Calculated properties

formula, space group, system, functional, result
La8As3NS3, "R-3m, rhombohedral", -, PET-OMat-S (machine-learned potential), formation energy -1.65 eV/atom
rutile-type RuO2, -, "Ag_Ru, 1 in 8", WC, D(E) averaged from about 0.4 eV below to about 0.4 eV above EF 0.552 states/eV per atom
Cu2AuPd5, "I4/mmm, tetragonal", "Ni_Cu, 1 in 8", r2SCAN+rVV10, ΔE_sub 0.41 eV
Co8Nb5Ta3, "Cm, monoclinic", -, MACE-MPA-0 (machine-learned potential), average volume per atom 14.3 Å^3/atom
Ga3Co3Ge, "R-3m, rhombohedral", "Co_Ga^{0}, 28-atom cell, from the pure elements", DFT-PBEsol, E_f 0.88 eV
Sb7PS12, "Pm, monoclinic", -, HSE06+D3(BJ), calculated bandgap energy 1.24 eV
AlGa2N2As, "Imm2, orthorhombic", "Mg_Al, 1 in 5", PET-MAD-S 1.6 (machine-learned potential), ΔE_sub -0.24 eV
Ag5LaF8, "I-4m2, tetragonal", -, DFT-r2SCAN, a-axis lattice constant 7.571 angstrom; unit cell dimension c 7.461 angstrom
Mo6C2AsP, "Amm2, orthorhombic", -, DFT (LDA), D(E) averaged from about 0.4 eV below to about 0.4 eV above EF 0.708 states/eV per atom
ZnCaO2, "P3121, trigonal", -, rigid-ion Morse (force field), lowest zone-centre optic mode frequency (negative when imaginary) -56.71 cm-1
Pb3HgTe4, "Pm-3m, cubic", -, DFT (LDA), average volume per atom 31.0 Å^3/atom
rock-salt USb (001) surface, -, 9.1 Å film, DFT-PBEsol, surface energy per unit area 0.88 J/m^2
HfTi2C2N, P3m1, "(11-20) surface, 9.3 Å film", PET-OMat-S (machine-learned potential), surface energy per unit area 3.10 J/m^2
Co3Fe4, "I4/mmm, tetragonal", -, EAM (force field), lowest zone-centre optic mode frequency (negative when imaginary) 126.3 cm-1
cubic BaF2, Fm-3m, "neutral H interstitial, 24-atom cell, Ba-rich", DFT-r2SCAN, E_f 2.25 eV
NiTiSi, "P-62m, hexagonal", -, SevenNet-0 (machine-learned potential), elastic stiffness coefficient c44 82.93 GPa; VRH Poisson's ratio 0.337; polycrystalline longitudinal sound velocity 6.857 km/s; polycrystalline shear wave velocity 3.401 km/s; Debye temperature from elastic constants 481.5 K